Pd3Au2Bi [Cmmm] | DFT (r2SCAN) | N_4d(E_F) of Pd in states/(eV·Pd atom): 0.31 | N_5d(E_F) of Au in states/(eV·Au atom): 0.11 | N_6s(E_F) of Bi in states/(eV·Bi atom): 0.063 | N_6p(E_F) of Bi in states/(eV·Bi atom): 0.57
Sc2PtZn [Fm-3m] | DFT (r2SCAN) | N_3d(E_F) of Sc in states/(eV·Sc atom): 0.59 | N_5d(E_F) of Pt in states/(eV·Pt atom): 0.19 | N_3d(E_F) of Zn in states/(eV·Zn atom): 0.012
ordered CaIn0.5Ga0.5 [P4/mmm] | DFT (r2SCAN) | N_3d(E_F) of Ca in states/(eV·Ca atom): 0.32 | N_5s(E_F) of In in states/(eV·In atom): 0.044 | N_5p(E_F) of In in states/(eV·In atom): 0.47 | N_4s(E_F) of Ga in states/(eV·Ga atom): 0.043 | N_4p(E_F) of Ga in states/(eV·Ga atom): 0.55
Ba4Pt3Ge [Pmm2] | DFT (r2SCAN) | N_5d(E_F) of Ba in states/(eV·Ba atom): 0.31 | N_5d(E_F) of Pt in states/(eV·Pt atom): 0.16 | N_4s(E_F) of Ge in states/(eV·Ge atom): 0.009 | N_4p(E_F) of Ge in states/(eV·Ge atom): 0.85
YNiCuAl [R3m] | DFT (r2SCAN) | N_4d(E_F) of Y in states/(eV·Y atom): 0.71 | N_3d(E_F) of Ni in states/(eV·Ni atom): 0.49 | N_3d(E_F) of Cu in states/(eV·Cu atom): 0.097 | N_3p(E_F) of Al in states/(eV·Al atom): 0.57
hexagonal BaVSe3 | DFT (r2SCAN) | N_5d(E_F) of Ba in states/(eV·Ba atom): 0.072 | N_3d(E_F) of V in states/(eV·V atom): 1.00 | N_4p(E_F) of Se in states/(eV·Se atom): 0.43
Ni2RhAl3 [P4/mmm] | DFT (r2SCAN) | N_3d(E_F) of Ni in states/(eV·Ni atom): 0.49 | N_4d(E_F) of Rh in states/(eV·Rh atom): 0.31 | N_3p(E_F) of Al in states/(eV·Al atom): 0.21
Sr2MgIr4Ga3 [P-4m2] | DFT (r2SCAN) | N_4d(E_F) of Sr in states/(eV·Sr atom): 0.16 | N_5d(E_F) of Ir in states/(eV·Ir atom): 0.31 | N_4s(E_F) of Ga in states/(eV·Ga atom): 0.048 | N_4p(E_F) of Ga in states/(eV·Ga atom): 0.28
CrRhIr3 [Cm] | DFT (r2SCAN) | N_3d(E_F) of Cr in states/(eV·Cr atom): 0.74 | N_4d(E_F) of Rh in states/(eV·Rh atom): 0.77 | N_5d(E_F) of Ir in states/(eV·Ir atom): 0.80
SrCuP2 [Fmm2] | DFT (r2SCAN) | N_4d(E_F) of Sr in states/(eV·Sr atom): 0.25 | N_3d(E_F) of Cu in states/(eV·Cu atom): 0.42 | N_3p(E_F) of P in states/(eV·P atom): 0.61
Ti5Co4In [P4/mmm] | DFT (r2SCAN) | N_3d(E_F) of Ti in states/(eV·Ti atom): 0.81 | N_3d(E_F) of Co in states/(eV·Co atom): 0.20 | N_5s(E_F) of In in states/(eV·In atom): 0.011 | N_5p(E_F) of In in states/(eV·In atom): 0.18
YbBi2 [Cmcm] | r2SCAN+rVV10 | N_5d(E_F) of Yb in states/(eV·Yb atom): 0.24 | N_4f(E_F) of Yb in states/(eV·Yb atom): 0.58 | N_6s(E_F) of Bi in states/(eV·Bi atom): 0.029 | N_6p(E_F) of Bi in states/(eV·Bi atom): 0.34
LaYSbTe [R3m] | r2SCAN+rVV10 | N_5d(E_F) of La in states/(eV·La atom): 0.67 | N_4f(E_F) of La in states/(eV·La atom): 0.14 | N_4d(E_F) of Y in states/(eV·Y atom): 0.62 | N_5s(E_F) of Sb in states/(eV·Sb atom): 0.003 | N_5p(E_F) of Sb in states/(eV·Sb atom): 0.078 | N_5s(E_F) of Te in states/(eV·Te atom): 0.003
HfV2Pd9 [I4/mmm] | DFT (r2SCAN) | N_5d(E_F) of Hf in states/(eV·Hf atom): 0.35 | N_3d(E_F) of V in states/(eV·V atom): 0.75 | N_4d(E_F) of Pd in states/(eV·Pd atom): 0.17
ordered Zr0.75Ti0.25Sb0.5P0.5 [P3m1] | DFT (r2SCAN) | N_4d(E_F) of Zr in states/(eV·Zr atom): 0.47 | N_3d(E_F) of Ti in states/(eV·Ti atom): 0.58 | N_5s(E_F) of Sb in states/(eV·Sb atom): 0.006 | N_5p(E_F) of Sb in states/(eV·Sb atom): 0.046 | N_3p(E_F) of P in states/(eV·P atom): 0.024
Mn5Pd4Pt [Pmmm] | DFT (r2SCAN) | N_3d(E_F) of Mn in states/(eV·Mn atom): 0.050 | N_4d(E_F) of Pd in states/(eV·Pd atom): 0.027 | N_5d(E_F) of Pt in states/(eV·Pt atom): 0.035
VCoNiGa [I-4m2] | DFT (r2SCAN) | N_3d(E_F) of V in states/(eV·V atom): 2.24 | N_3d(E_F) of Co in states/(eV·Co atom): 0.31 | N_3d(E_F) of Ni in states/(eV·Ni atom): 0.32 | N_4s(E_F) of Ga in states/(eV·Ga atom): 0.011 | N_4p(E_F) of Ga in states/(eV·Ga atom): 0.089
Y3Mg3Rh2Zn [P-62m] | DFT (r2SCAN) | N_4d(E_F) of Y in states/(eV·Y atom): 0.97 | N_4d(E_F) of Rh in states/(eV·Rh atom): 0.29 | N_3d(E_F) of Zn in states/(eV·Zn atom): 0.009
Y4UP5 [Immm] | DFT (r2SCAN) | N_4d(E_F) of Y in states/(eV·Y atom): 0.15 | N_6d(E_F) of U in states/(eV·U atom): 0.15 | N_5f(E_F) of U in states/(eV·U atom): 0.77 | N_3p(E_F) of P in states/(eV·P atom): 0.042
Pt8Ga2Si [C2/m] | DFT (r2SCAN) | N_5d(E_F) of Pt in states/(eV·Pt atom): 0.42 | N_4s(E_F) of Ga in states/(eV·Ga atom): 0.045 | N_4p(E_F) of Ga in states/(eV·Ga atom): 0.16 | N_3p(E_F) of Si in states/(eV·Si atom): 0.11
Ba2Sr3Bi3 [P63/mcm] | r2SCAN+rVV10 | N_5d(E_F) of Ba in states/(eV·Ba atom): 0.085 | N_4d(E_F) of Sr in states/(eV·Sr atom): 0.18 | N_6s(E_F) of Bi in states/(eV·Bi atom): 0.005 | N_6p(E_F) of Bi in states/(eV·Bi atom): 0.029
Y4BiAsTe2 [P2/m] | r2SCAN+rVV10 | N_5p(E_F) of Te in states/(eV·Te atom): 0.084
Ba2CaPd3Sb4 [P-4m2] | r2SCAN+rVV10 | N_5d(E_F) of Ba in states/(eV·Ba atom): 0.24 | N_3d(E_F) of Ca in states/(eV·Ca atom): 0.31 | N_4d(E_F) of Pd in states/(eV·Pd atom): 0.37 | N_5s(E_F) of Sb in states/(eV·Sb atom): 0.025 | N_5p(E_F) of Sb in states/(eV·Sb atom): 0.50
AgZn3 [Pmm2] | DFT (r2SCAN) | N_4d(E_F) of Ag in states/(eV·Ag atom): 0.033 | N_3d(E_F) of Zn in states/(eV·Zn atom): 0.004